Computed values

formula  space group  system  functional  result
Ca2S5Sb2  No. 14  (10-1) surface plane, Sb2S-terminated, with S beneath  r2SCAN+rVV10  outward displacement of the outermost Sb atoms relative to the slab centre -0.41 Å; outward displacement of the outermost S atoms relative to the slab centre -0.10 Å
CrF6Sr  No. 12  (100) surface plane, F-terminated, with 2 F beneath  r2SCAN+U  outward displacement of the outermost F atoms relative to the slab centre -0.10 Å
CaS2Se2Y2  No. 10  (111) surface plane, S-terminated, with CaY2Se2 beneath  r2SCAN+rVV10  outward displacement of the outermost S atoms relative to the slab centre 0.35 Å
Sn3Y5  No. 193  (0001) surface plane, terminated by half a plane of Y, with Y3Sn3 beneath  DFT-r2SCAN  outward displacement of the outermost Y atoms relative to the slab centre -0.11 Å
CuInNd  No. 189  (10-10) surface plane, Nd-terminated, with Cu beneath  DFT-r2SCAN  outward displacement of the outermost Nd atoms relative to the slab centre -0.18 Å
AgInSTe  No. 9  (010) surface plane, InTeS-terminated, with Ag beneath  r2SCAN+rVV10  outward displacement of the outermost Te atoms relative to the slab centre 0.09 Å; outward displacement of the outermost S atoms relative to the slab centre 0.26 Å; outward displacement of the outermost In atoms relative to the slab centre -0.61 Å
Mg2Au  Pnma  (100) surface, ending in Mg over Mg and Au  DFT-r2SCAN  outward displacement of the outermost Mg atoms relative to the slab centre -0.28 Å
Al4C6Hf3  No. 166  (10-11) surface plane, C-terminated, with Hf and Al beneath  DFT-r2SCAN  outward displacement of the outermost C atoms relative to the slab centre -0.36 Å
KSn(C2O4)F  P21/c  (111) surface, ending in Sn over half a plane of O, O, F and K  r2SCAN+rVV10  outward displacement of the outermost Sn atoms relative to the slab centre 0.01 Å
Au2Sn2Sr  No. 129  (112) surface plane, AuSn-terminated, with Sr2Au2Sn2 beneath  DFT-r2SCAN  outward displacement of the outermost Au atoms relative to the slab centre -0.57 Å; outward displacement of the outermost Sn atoms relative to the slab centre 0.41 Å
BaTiSe3  P63/mmc  (21-30) surface, ending in half a plane of Se over Se (out of BaSe), Ba (out of BaSe), half a plane of Se and 2 Ti  r2SCAN+rVV10  outward displacement of the outermost Se atoms relative to the slab centre -0.01 Å
LiRhGa2  Fm-3m  (111) surface, ending in half a plane of Li over Ga  DFT-r2SCAN  outward displacement of the outermost Li atoms relative to the slab centre 0.05 Å